BN (boron nitride), point defect Si_B in a sheet, with 25% silicon; GGA-PBEsol (remark: doubtful); E_vac − E_CBM: 3.8 eV
Cd, (111) film, about 13 Å thick; GGA-PBEsol (remark: doubtful); thickness t measured between outermost atomic centres: 10.28 Å